First-principles data

EtSH adsorbed on bare amorphous Al2O3, not dissociated, surface concentration 0.90E14 cm-2 by r2SCAN+rVV10 (remark: one small patch, and a learned potential made the glass; at best metastable, as a reacted form is lower in r2SCAN+rVV10) -> shortest bond from adsorbate S to surface Al 2.42 Å, largest change in S-C bond length on adsorption 0.016 Å